ZrTi3O8 [C222], As substituting for O (site 2 of 3), 1 in 24 / PBE (remark: doubtful) / net spin moment of the cell: 0.999 μB